- trigonal Al2MoN2Zr3 (P3m1), (11-20) slab, 6.4 Å film: HSE06 (remark: doubtful: it includes the strain energy of another functional's geometry) surface energy γ 1.85 J/m²
- rhombohedral lithium hafnium chloride (R-3), two-dimensional crystal, 3 layers: vdW-DF2 calculated bandgap energy 4.27 eV
- rhombohedral Ge2HfN8Si3 (R-3m), In on the Si site, 1 in 6: r²SCAN substitution energy E_sub 5.19 eV
- tetragonal RuTi2 (I4/mmm): PBEsol DOS within ~0.2 eV of EF 0.993 states/eV per atom, average Fermi velocity 3.002 10⁵ m/s
- hexagonal IrV3Zr2 (P6_3/mmc): v2-sregTM DOS within ~0.4 eV of EF 1.022 states/eV per atom
- monoclinic ordered W0.5Mo0.5S2 (Cm), Nb on the Mo site (site 1 of 2), 1 in 6: rVV10 (remark: doubtful) cell spin magnetic moment 0.095 μB, maximum spin magnetic moment on a single atom 0.020 μB
- monoclinic As3Ba4Hg2P (Cm): PBEsol mixing energy relative to Ba2HgAs2 and Ba2HgP2 in the Cmc21 structure -2.183 meV atom⁻¹
- MnTe6Ti2, neutral Te vacancy defect (next to 1 Mn and 2 Ti) in a sheet, 27-atom cell, from the pure elements: HSE06 (remark: doubtful: it includes the strain energy of another functional's geometry) formation energy 1.18 eV